Calculations on the band of the antisymmetric C-H stretch of CH3 bonded to N (the highest in wavenumber of 3 such; 3 modes per cell) at the reacting site after the step Hf-O-H* + SiH(NMe2)3 → Hf-O-SiH(NMe2)2* + HNMe2 (earlier: HfCl4 binds at O-H and loses Cl as HCl, then H2O replaces the grafted group's Cl with OH, releasing HCl (three times)) on α-cristobalite SiO2(101) with 4.9 single silanols per nm² (1.6 nm² cell) with r²SCAN+rVV10 (remark: the product may have lower forms) yield a d_avg of the bonds involved in the stretching mode of 1.091 Å and a Cartesian interatomic force constant along the bond of 30.4 eV/Å².